pristine W(110), surface W atom (bonded to 10 W, and to O of the adsorbate; level with the adsorbate-free surface's top heavy atom; one of 3 alike) beside the adsorbed product of the step MoO2Cl2 → MoOCl2* + O*, coverage 0.88 per nm² | r2SCAN on r2SCAN+rVV10 geometries (remark: the product may have lower forms) | ground-state Bader charge of W: 0.32 e | QTAIM charge of W in the presence of the core hole, including the hole's charge: -0.23 e | highest minus lowest initial-state W 4f7/2 core-level shift (CLS) among like atoms: 0.41 eV